{"formula": "Hf2 Se6 V1", "sg": "No. 12", "xc": "PBE+D3(BJ)", "mean interlayer distance [angstrom]": 5.995}
{"formula": "wurtzite AlAs", "sg": "No. 186", "xc": "DFT-PBEsol", "ΔH_f [eV/atom]": -0.43, "measured": "AlAs (zincblende, F-43m): formation enthalpy = -116.3 kJ/mol (300 K)"}
{"formula": "Al6AsNSb4", "sg": "P3m1", "xc": "DFT-HSE06", "calculated energy band gap [eV]": 0.00}
{"formula": "Na1 O2 Sc1", "sg": "No. 166", "case": "ε_biaxial = +4.5%, strain plane (0001)", "xc": "DFT-PBEsol", "calculated largest gap near E_F [eV]": 3.977, "calculated electronic gap between occupied and empty levels [eV]": 3.977}
{"formula": "SnSi3O8", "sg": "Cmmm", "xc": "rigid-ion Morse (force field)", "volume [Å³ per atom]": 9.2}
{"formula": "ordered Ta0.75Nb0.25N", "sg": "No. 5", "xc": "DFT (LDA)", "calculated energy band gap [eV]": 0.45}
{"formula": "CrMo5Si2", "sg": "P-4m2", "xc": "DFT-PBEsol", "D(E) averaged from about 0.4 eV below to about 0.4 eV above E_F [states/eV per atom]": 0.563}
{"formula": "VO2(R)", "xc": "DFT-PBEsol", "D(E) averaged from about 0.4 eV below to about 0.4 eV above E_F [states/eV per atom]": 0.536, "near-E_F spin polarization [%]": 71.81, "maximum spin magnetic moment on a single atom [Bohr magnetons]": 0.803}
{"formula": "InPS4", "sg": "I-4", "xc": "DFT (LDA)", "a-axis lattice constant [angstrom]": 5.516, "lattice constant c [angstrom]": 8.908, "measured": "a = 5.59 Å (tetragonal)"}
{"formula": "Mg2SnSiN4", "sg": "I-4", "case": "Sb substituting for Si, 1 in 4", "xc": "PET-OMat-S (machine-learned potential)", "substitutional energy [eV]": 4.33}
{"formula": "In5P4As", "sg": "I-4m2", "xc": "DFT-r2SCAN", "calculated energy band gap [eV]": 0.64}
{"formula": "Ag5 O6 Pb2", "sg": "No. 162", "xc": "DFT-PBE", "D(E) averaged from about 0.4 eV below to about 0.4 eV above E_F [states/eV per atom]": 0.111}
{"formula": "Nb2 Ni1 S5", "sg": "No. 63", "case": "freestanding sheet, 2L", "xc": "DFT-PBEsol", "remark": "doubtful", "D(E) averaged from about 0.2 eV below to about 0.2 eV above E_F [states/eV per atom]": 0.205}
{"formula": "CaInAlO4", "sg": "R3m", "case": "(11-20) surface, 6.8 Å film", "xc": "DFT-PBE", "conduction band minimum below the vacuum level [eV]": 3.00}
{"formula": "La1 Sr1", "case": "slab model of the (11-20) surface, ~12 Å thick, outermost Sr replaced by Ca", "xc": "PBE+D4", "electron work function [eV]": 2.81}
{"formula": "WMoSe4", "sg": "Pmmn", "case": "sheet, 1 layer", "xc": "revPBE", "conduction band minimum below the vacuum level [eV]": 3.56}